Relaxed structures from a DFT study of an ordered monolayer of the carboxylic acid C7H6O2 (R-COOH → RCOO* + ½ H2, R = phenyl) on bare Pd(111)

They can include metastable forms, forms that only their symmetry keeps from distorting, and reference structures, such as a clean host or a free molecule. Many lattices were held, and may come from another functional. Learned potentials proposed many of the starting structures, and made any amorphous part.

A slab (14 C, 10 H, 4 O and 24 Pd atoms), relaxed in rev-vdW-DF2 with the first 12 atoms held:
52
Lattice="-8.2528 0 0 0 -4.7647 0 0 0 30" pbc="T T F"
Pd -5.502 -3.176 1
Pd -2.751 -3.176 1
Pd 0 -3.176 1
Pd -6.877 -0.794 1
Pd -4.126 -0.794 1
Pd -1.375 -0.794 1
Pd -6.877 -3.97 3.246
Pd -4.126 -3.97 3.246
Pd -1.375 -3.97 3.246
Pd -5.502 -1.588 3.246
Pd -2.751 -1.588 3.246
Pd 0 -1.588 3.246
Pd -6.864 -2.406 5.464
Pd -1.386 -2.389 5.478
Pd -5.489 -0.007 5.478
Pd -0.012 -0.023 5.464
Pd -2.75 -4.761 5.574
Pd -4.125 -2.378 5.573
Pd -8.237 -3.193 7.683
Pd -6.891 -0.811 7.683
Pd -5.512 -3.179 7.78
Pd -2.725 -3.159 7.836
Pd -4.151 -0.777 7.839
Pd -1.362 -0.797 7.783
O -5.795 -3.497 9.825
O -1.077 -1.123 9.829
O -2.421 -2.971 9.899
O -4.459 -0.586 9.903
C -5.2 -4.454 10.435
C -1.682 -2.075 10.435
C -5.386 -4.515 11.914
C -1.515 -2.134 11.917
H -6.721 -2.819 11.98
H -0.183 -0.436 12
H -2.796 -3.852 12.123
H -4.104 -1.466 12.138
C -6.197 -3.576 12.566
C -0.718 -1.191 12.58
C -2.202 -3.108 12.654
C -4.711 -0.726 12.66
C -6.304 -3.603 13.955
C -2.13 -3.114 14.044
C -0.64 -1.21 13.971
C -4.812 -0.739 14.049
H -6.931 -2.864 14.456
H -0.026 -0.467 14.482
H -2.68 -3.871 14.606
H -4.275 -1.5 14.618
C -5.605 -4.556 14.699
C -1.354 -2.159 14.706
H -5.685 -4.565 15.79
H -1.3 -2.159 15.798

A slab (14 C, 10 H, 4 O and 24 Pd atoms), relaxed in rev-vdW-DF2 with the first 12 atoms held:
52
Lattice="-1.3755 7.1471 0 -5.5019 0 0 0 0 30" pbc="T T F"
Pd -5.502 1.589 1
Pd -2.751 1.589 1
Pd -4.126 3.971 1
Pd -1.375 3.971 1
Pd -5.502 6.354 1
Pd -2.751 6.354 1
Pd -4.126 0.795 3.246
Pd -1.375 0.795 3.246
Pd -5.502 3.177 3.246
Pd -2.751 3.177 3.246
Pd -4.126 5.559 3.246
Pd -1.375 5.559 3.246
Pd -0.001 0.002 5.468
Pd -1.377 2.383 5.54
Pd -5.5 4.746 5.475
Pd -2.748 4.731 5.503
Pd -4.121 7.146 5.468
Pd -4.13 2.361 5.586
Pd -5.502 6.313 7.681
Pd -2.751 6.294 7.697
Pd -5.511 1.507 7.831
Pd -2.765 1.524 7.805
Pd -4.125 3.927 7.789
Pd -1.357 3.932 7.821
O -4.287 4.302 9.81
O -2.575 1.323 9.853
O -0.288 1.291 9.922
O -1.073 4.311 9.906
C -5.41 4.446 10.414
C -1.447 1.319 10.459
H -3.3 5.565 11.651
C -1.518 1.371 11.948
H -3.502 2.208 11.922
C -5.303 4.797 11.857
H -5.046 0.549 12.249
H -1.785 4.132 12.333
C -4.115 5.354 12.347
C -2.673 1.883 12.556
C -0.43 0.969 12.732
C -6.365 4.547 12.732
C -3.993 5.633 13.705
C -2.726 2.022 13.941
C -0.498 1.092 14.12
C -6.224 4.797 14.095
H -3.078 6.087 14.077
H -3.609 2.467 14.404
C -5.036 5.341 14.585
H -5.16 0.756 14.731
C -1.638 1.628 14.725
H -1.543 4.563 14.775
H -4.924 5.548 15.653
H -1.678 1.739 15.812

A slab (14 C, 10 H, 4 O and 24 Pd atoms), relaxed in rev-vdW-DF2 with the first 12 atoms held:
52
Lattice="-1.3755 7.1471 0 -5.5019 0 0 0 0 30" pbc="T T F"
Pd -5.502 1.589 1
Pd -2.751 1.589 1
Pd -4.126 3.971 1
Pd -1.375 3.971 1
Pd -5.502 6.354 1
Pd -2.751 6.354 1
Pd -4.126 0.795 3.246
Pd -1.375 0.795 3.246
Pd -5.502 3.177 3.246
Pd -2.751 3.177 3.246
Pd -4.126 5.559 3.246
Pd -1.375 5.559 3.246
Pd -0.003 0.002 5.466
Pd -1.379 2.382 5.541
Pd -5.503 4.746 5.475
Pd -2.749 4.731 5.503
Pd -4.123 7.146 5.468
Pd -4.131 2.362 5.59
Pd -5.509 6.317 7.681
Pd -2.759 6.296 7.694
Pd -5.519 1.51 7.827
Pd -2.772 1.529 7.808
Pd -4.134 3.93 7.788
Pd -1.366 3.937 7.825
O -4.297 4.312 9.805
O -2.582 1.304 9.856
O -0.295 1.273 9.914
O -1.082 4.291 9.917
C -5.417 4.422 10.422
C -1.452 1.283 10.457
H -3.295 5.493 11.679
C -1.51 1.292 11.947
C -5.299 4.727 11.875
H -3.492 2.135 11.971
H -5.038 0.456 12.198
H -1.781 4.053 12.343
C -4.104 5.262 12.374
C -2.657 1.788 12.584
C -0.414 0.862 12.706
C -6.355 4.449 12.748
C -3.969 5.488 13.74
C -2.69 1.886 13.973
C -0.464 0.944 14.097
C -6.2 4.648 14.118
H -3.048 5.923 14.121
H -3.567 2.319 14.46
C -5.006 5.167 14.618
H -5.119 0.586 14.686
C -1.595 1.466 14.731
H -1.514 4.391 14.797
H -4.883 5.331 15.692
H -1.621 1.544 15.822

A slab (14 C, 10 H, 4 O and 28 Pd atoms), relaxed in rev-vdW-DF2 with the first 14 atoms held:
56
Lattice="-9.6282 2.3824 0 0 -4.7647 0 0 0 30" pbc="T T F"
Pd -5.502 -3.176 1
Pd -2.751 -3.176 1
Pd 0 -3.176 1
Pd -6.877 -0.794 1
Pd -4.126 -0.794 1
Pd -1.375 -0.794 1
Pd -8.253 1.589 1
Pd -1.375 -3.97 3.246
Pd -8.253 -1.588 3.246
Pd -5.502 -1.588 3.246
Pd -2.751 -1.588 3.246
Pd 0 -1.588 3.246
Pd -6.877 0.795 3.246
Pd -4.126 0.795 3.246
Pd -6.888 -2.369 5.519
Pd -4.119 -2.391 5.47
Pd -1.373 -2.39 5.497
Pd -8.247 -0.008 5.497
Pd -5.501 -0.008 5.471
Pd -2.731 0.011 5.519
Pd -9.624 2.344 5.553
Pd -5.484 -3.196 7.707
Pd -9.624 -0.803 7.731
Pd -4.136 -0.816 7.707
Pd -2.763 -3.209 7.786
Pd -6.855 -0.822 7.79
Pd -1.373 -0.815 7.825
Pd -8.247 1.571 7.819
O -2.927 -2.885 9.846
O -1.607 -1.021 9.897
O -6.703 -0.493 9.854
O -8.022 1.372 9.886
C -2.333 -1.921 10.444
C -7.309 0.469 10.444
C -2.504 -1.85 11.924
C -7.178 0.535 11.929
H -3.932 -3.469 11.993
H -5.753 -1.086 12.036
H -8.546 -2.581 12.099
H -1.143 -0.197 12.132
C -3.374 -2.734 12.578
C -6.329 -0.353 12.606
C -7.92 1.481 12.649
C -1.786 -0.9 12.664
C -3.506 -2.677 13.964
C -6.242 -0.301 13.996
C -7.837 1.519 14.039
C -1.912 -0.857 14.051
H -4.182 -3.371 14.467
H -5.583 -0.998 14.517
H -8.415 -2.505 14.596
H -1.355 -0.111 14.623
C -2.768 -1.747 14.702
C -7.003 0.626 14.714
H -2.868 -1.711 15.791
H -6.938 0.657 15.805

A slab (14 C, 10 H, 4 O and 28 Pd atoms), relaxed in rev-vdW-DF2 with the first 14 atoms held:
56
Lattice="-6.8773 2.3824 0 1.3755 -7.1471 0 0 0 30" pbc="T T F"
Pd -1.375 -5.558 1
Pd -5.502 -3.176 1
Pd -2.751 -3.176 1
Pd 0 -3.176 1
Pd -4.126 -0.794 1
Pd -1.375 -0.794 1
Pd -5.502 1.589 1
Pd 0 -6.353 3.246
Pd -4.126 -3.97 3.246
Pd -1.375 -3.97 3.246
Pd -5.502 -1.588 3.246
Pd -2.751 -1.588 3.246
Pd 0 -1.588 3.246
Pd -4.126 0.795 3.246
Pd -2.745 -4.755 5.481
Pd 0.019 -4.753 5.466
Pd -4.126 -2.403 5.545
Pd -5.493 0.01 5.492
Pd -2.74 -0.007 5.474
Pd -6.87 2.369 5.527
Pd -1.391 -2.367 5.563
Pd -1.364 -5.557 7.669
Pd 0.038 -3.186 7.749
Pd -4.107 -0.792 7.742
Pd -5.487 -3.159 7.783
Pd -1.376 -0.807 7.833
Pd -5.481 1.579 7.781
Pd -2.707 -3.194 7.856
O 0.994 -5.531 9.835
O -5.203 1.595 9.848
O -2.701 -3.565 9.935
O -1.583 -0.328 9.873
C 0.285 -6.426 10.416
C -3.28 -4.573 10.468
C 0.025 -6.22 11.868
C -3.363 -4.618 11.957
H -5.531 -2.138 12.003
H -2.739 -0.715 11.993
H -6.068 0.83 11.961
H -2.049 -2.933 12.231
C 0.676 -5.183 12.555
C -2.223 0.069 12.552
C -5.549 1.566 12.579
C -2.689 -3.664 12.731
C 0.481 -5.033 13.924
C -2.421 0.233 13.921
C -5.704 1.579 13.963
C -2.842 -3.663 14.116
H -6.356 0.845 14.442
H -5.875 -1.855 14.462
H -3.112 -0.427 14.452
C -0.375 -5.901 14.609
C -3.669 -4.605 14.732
H -2.311 -2.921 14.719
H -0.53 -5.778 15.684
H -3.799 -4.591 15.818

A slab (14 C, 10 H, 4 O and 28 Pd atoms), relaxed in rev-vdW-DF2 with the first 14 atoms held:
56
Lattice="-9.6282 2.3824 0 0 -4.7647 0 0 0 30" pbc="T T F"
Pd -5.502 -3.176 1
Pd -2.751 -3.176 1
Pd 0 -3.176 1
Pd -6.877 -0.794 1
Pd -4.126 -0.794 1
Pd -1.375 -0.794 1
Pd -8.253 1.589 1
Pd -1.375 -3.97 3.246
Pd -8.253 -1.588 3.246
Pd -5.502 -1.588 3.246
Pd -2.751 -1.588 3.246
Pd 0 -1.588 3.246
Pd -6.877 0.795 3.246
Pd -4.126 0.795 3.246
Pd -9.605 -2.373 5.527
Pd -6.884 -2.406 5.537
Pd -4.129 -2.391 5.474
Pd -1.358 -2.392 5.468
Pd -8.23 -0.023 5.542
Pd -5.505 0.005 5.524
Pd -2.746 -0.01 5.461
Pd -2.737 -3.201 7.72
Pd -4.082 -0.817 7.722
Pd -1.395 -0.815 7.704
Pd -5.449 -3.215 7.797
Pd -0.018 -3.218 7.807
Pd -6.851 -0.834 7.815
Pd -8.237 1.544 7.816
O -0.409 -2.712 9.818
O -5.304 -2.89 9.863
O -6.598 -1.005 9.875
O -8.572 1.422 9.888
C -5.929 -1.934 10.44
C -9.506 0.695 10.372
H -2.467 -1.792 11.128
C -0.447 -1.247 11.678
C -5.86 -1.894 11.931
C -1.832 -1.325 11.886
H -4.488 -3.551 12.071
H -7.223 -0.236 12.068
H -8.183 1.813 12.456
C -5.073 -2.819 12.631
C -6.614 -0.943 12.633
C -9.255 1.736 12.64
C -2.385 -0.765 13.039
H -3.464 -0.795 13.187
C -0.181 -0.132 13.81
C -5.042 -2.786 14.024
C -6.59 -0.924 14.025
C -1.563 -0.179 14.004
H -4.421 -3.501 14.568
H -9.161 -2.053 14.558
H -7.184 -0.182 14.565
C -5.803 -1.846 14.723
H -2.002 0.251 14.909
H -5.781 -1.828 15.816

A slab (14 C, 10 H, 4 O and 32 Pd atoms), relaxed in rev-vdW-DF2 with the first 16 atoms held:
60
Lattice="-6.8773 -2.3824 0 1.3755 -7.1471 0 0 0 30" pbc="T T F"
Pd -5.502 -7.941 1
Pd -2.751 -7.941 1
Pd -4.126 -5.558 1
Pd -1.375 -5.558 1
Pd -5.502 -3.176 1
Pd -2.751 -3.176 1
Pd 0 -3.176 1
Pd -1.375 -0.794 1
Pd -4.126 -8.735 3.246
Pd -5.502 -6.353 3.246
Pd -2.751 -6.353 3.246
Pd 0 -6.353 3.246
Pd -4.126 -3.97 3.246
Pd -1.375 -3.97 3.246
Pd -2.751 -1.588 3.246
Pd 0 -1.588 3.246
Pd -5.501 -9.511 5.5
Pd -4.113 -7.154 5.543
Pd -1.385 -7.143 5.489
Pd -5.503 -4.767 5.485
Pd -0.002 -4.774 5.487
Pd -4.125 -2.377 5.507
Pd -1.384 -2.388 5.477
Pd -2.779 -4.755 5.554
Pd -5.509 -3.198 7.737
Pd -0.013 -3.17 7.713
Pd -1.36 -0.8 7.714
Pd -5.515 -7.968 7.806
Pd -2.747 -7.944 7.812
Pd -4.128 -5.558 7.823
Pd -1.36 -5.566 7.75
Pd -2.738 -3.189 7.806
O -2.424 -8.078 9.887
O -5.605 -7.682 9.877
O -4.495 -5.682 9.87
O -2.643 -2.9 9.868
C -5.109 -6.648 10.443
C -3.138 -1.871 10.447
C -5.268 -6.545 11.924
C -2.916 -1.761 11.919
H -4.492 -4.535 11.998
H -2.52 -6.993 12.064
H 0.8 -6.155 12.129
H -1.857 -3.64 12.051
C -2.012 -7.785 12.614
C -4.886 -5.367 12.583
C -2.236 -2.779 12.607
C -5.779 -7.628 12.656
C -1.83 -7.695 13.993
C -5.004 -5.278 13.969
C 0.99 -5.152 14.043
C -2.051 -2.678 13.984
H -2.215 -6.825 14.531
H -4.706 -4.357 14.478
H -1.515 -3.468 14.514
H 0.602 -6.001 14.61
C -5.499 -6.363 14.7
C -2.541 -1.569 14.679
H -5.585 -6.293 15.787
H -2.401 -1.498 15.761

A slab (14 C, 10 H, 4 O and 32 Pd atoms), relaxed in rev-vdW-DF2 with the first 16 atoms held:
60
Lattice="-11.0037 0 0 0 -4.7647 0 0 0 30" pbc="T T F"
Pd -8.253 -3.176 1
Pd -5.502 -3.176 1
Pd -2.751 -3.176 1
Pd 0 -3.176 1
Pd -9.628 -0.794 1
Pd -6.877 -0.794 1
Pd -4.126 -0.794 1
Pd -1.375 -0.794 1
Pd -9.628 -3.97 3.246
Pd -6.877 -3.97 3.246
Pd -4.126 -3.97 3.246
Pd -1.375 -3.97 3.246
Pd -8.252 -1.588 3.246
Pd -5.502 -1.588 3.246
Pd -2.751 -1.588 3.246
Pd 0 -1.588 3.246
Pd -9.637 -2.422 5.487
Pd -6.874 -2.405 5.485
Pd -1.377 -2.406 5.484
Pd -8.242 -0.039 5.49
Pd -5.502 -0.023 5.487
Pd -2.777 -0.003 5.549
Pd -0.004 -0.024 5.48
Pd -4.103 -2.386 5.55
Pd -8.254 -3.243 7.734
Pd -5.516 -3.229 7.717
Pd -9.631 -0.863 7.726
Pd -1.366 -0.848 7.712
Pd -10.978 -3.253 7.757
Pd -6.906 -0.869 7.771
Pd -2.731 -3.211 7.856
Pd -4.149 -0.828 7.855
O -0.069 -3.19 9.83
O -6.795 -0.795 9.849
O -2.337 -2.917 9.92
O -4.524 -0.55 9.92
C -1.159 -2.851 10.414
C -5.697 -0.471 10.425
H -3.91 -3.685 11.711
H -2.907 -1.272 11.73
C -5.825 -4.675 11.8
C -1.005 -2.29 11.786
H -10.043 -3.138 12.056
H -7.796 -0.737 12.115
C -4.802 -3.865 12.317
C -2.007 -1.466 12.32
C -10.822 -2.514 12.501
C -7.001 -0.119 12.538
C -4.958 -3.271 13.569
C -1.821 -0.878 13.572
C -7.142 -4.297 13.794
C -10.652 -1.935 13.756
H -4.17 -2.623 13.962
H -2.592 -0.219 13.98
C -6.123 -3.49 14.31
H -9.73 -2.117 14.315
C -0.648 -1.117 14.293
H -8.056 -4.464 14.37
H -6.241 -3.018 15.289
H -0.507 -0.653 15.273

A slab (32 Pd atoms), relaxed in rev-vdW-DF2 with the first 16 atoms held:
32
Lattice="-11.0037 0 0 0 -4.7647 0 0 0 30" pbc="T T F"
Pd -8.253 -3.176 1
Pd -5.502 -3.176 1
Pd -2.751 -3.176 1
Pd 0 -3.176 1
Pd -9.628 -0.794 1
Pd -6.877 -0.794 1
Pd -4.126 -0.794 1
Pd -1.375 -0.794 1
Pd -9.628 -3.97 3.246
Pd -6.877 -3.97 3.246
Pd -4.126 -3.97 3.246
Pd -1.375 -3.97 3.246
Pd -8.252 -1.588 3.246
Pd -5.502 -1.588 3.246
Pd -2.751 -1.588 3.246
Pd 0 -1.588 3.246
Pd -9.628 -2.399 5.5
Pd -6.877 -2.399 5.5
Pd -4.127 -2.397 5.502
Pd -1.376 -2.399 5.501
Pd -8.253 -0.018 5.501
Pd -5.503 -0.016 5.5
Pd -2.753 -0.015 5.501
Pd -0.002 -0.017 5.501
Pd -8.255 -3.205 7.774
Pd -5.504 -3.204 7.775
Pd -2.751 -3.204 7.775
Pd 0.001 -3.205 7.774
Pd -9.629 -0.822 7.773
Pd -6.878 -0.822 7.775
Pd -4.127 -0.822 7.777
Pd -1.375 -0.822 7.775

A slab (14 C, 10 H, 4 O and 32 Pd atoms), relaxed in rev-vdW-DF2 with the first 16 atoms held:
60
Lattice="0 9.5295 0 -5.5019 0 0 0 0 30" pbc="T T F"
Pd -2.751 1.589 1
Pd 0 1.589 1
Pd -4.126 3.971 1
Pd -1.375 3.971 1
Pd -2.751 6.354 1
Pd 0 6.354 1
Pd -4.126 8.736 1
Pd -1.375 8.736 1
Pd -4.126 0.795 3.246
Pd -1.375 0.795 3.246
Pd -2.751 3.177 3.246
Pd 0 3.177 3.246
Pd -4.126 5.559 3.246
Pd -1.375 5.559 3.246
Pd -2.751 7.942 3.246
Pd 0 7.942 3.246
Pd -4.122 2.379 5.485
Pd -1.378 2.383 5.49
Pd -5.497 4.737 5.535
Pd -2.75 4.754 5.49
Pd -4.129 7.143 5.497
Pd -1.372 7.146 5.503
Pd -5.501 9.516 5.485
Pd -2.754 9.5 5.525
Pd -5.5 1.561 7.706
Pd -2.75 1.553 7.726
Pd -2.753 6.32 7.725
Pd 0 6.32 7.745
Pd -4.125 3.931 7.809
Pd -1.372 3.943 7.801
Pd -4.128 8.694 7.81
Pd -1.377 8.703 7.802
O -3.874 3.908 9.896
O -1.591 4.078 9.868
O -4.375 8.82 9.894
O -1.156 8.975 9.859
C -2.734 4.091 10.446
C -0.011 9.05 10.429
H -1.854 1.051 11.648
H -0.885 5.491 11.802
C -2.728 4.372 11.909
C -0.013 9.474 11.858
C -1.049 0.765 12.33
H -4.575 3.316 12.285
H -3.659 8.47 12.325
C -1.691 5.145 12.453
C -3.77 3.91 12.725
C -4.468 9.095 12.712
C -1.029 1.217 13.648
C -1.71 5.472 13.808
H -1.824 1.878 14.004
C -4.473 9.523 14.038
C -3.765 4.215 14.085
H -0.914 6.095 14.224
C -5.499 0.822 14.505
C -2.743 5.003 14.626
H -4.57 3.844 14.723
H -3.664 9.219 14.707
H -5.489 1.168 15.542
H -2.754 5.256 15.688

A slab (14 C, 10 H, 4 O and 32 Pd atoms), relaxed in rev-vdW-DF2 with the first 16 atoms held:
60
Lattice="0 9.5295 0 -5.5019 0 0 0 0 30" pbc="T T F"
Pd -2.751 1.589 1
Pd 0 1.589 1
Pd -4.126 3.971 1
Pd -1.375 3.971 1
Pd -2.751 6.354 1
Pd 0 6.354 1
Pd -4.126 8.736 1
Pd -1.375 8.736 1
Pd -4.126 0.795 3.246
Pd -1.375 0.795 3.246
Pd -2.751 3.177 3.246
Pd 0 3.177 3.246
Pd -4.126 5.559 3.246
Pd -1.375 5.559 3.246
Pd -2.751 7.942 3.246
Pd 0 7.942 3.246
Pd -2.739 0.009 5.496
Pd -4.121 2.372 5.516
Pd -1.391 2.367 5.53
Pd -2.744 4.732 5.523
Pd 0 4.763 5.504
Pd -4.123 7.139 5.497
Pd -1.379 7.139 5.479
Pd 0 9.502 5.5
Pd -0.013 1.556 7.717
Pd -2.77 6.279 7.708
Pd -4.142 3.927 7.784
Pd -1.367 3.924 7.804
Pd -5.486 6.35 7.764
Pd -4.06 8.73 7.757
Pd -1.34 8.713 7.798
Pd -2.752 1.587 7.93
O -4.321 4.135 9.846
O -2.582 6.277 9.795
C -3.355 8.94 9.827
C -3.626 0.818 9.934
H -4.661 1.167 9.932
O -1.083 3.976 9.895
O -0.361 6.783 9.925
C -1.605 7.11 9.919
H -4.134 8.182 10.016
C -1.975 8.542 10.031
C -2.628 1.724 10.359
C -5.456 4.203 10.434
H -2.896 2.769 10.503
C -1.077 9.428 10.676
C -1.398 1.227 10.847
H -0.139 9.014 11.046
H -0.715 1.897 11.37
H -3.522 5.533 11.715
C -5.429 4.551 11.885
H -1.871 3.709 12.317
C -4.331 5.259 12.396
C -1 4.222 12.725
C -4.314 5.634 13.738
C -0.957 4.567 14.075
H -3.469 6.207 14.127
C -5.369 5.277 14.583
H -1.786 4.29 14.729
H -5.345 5.561 15.638
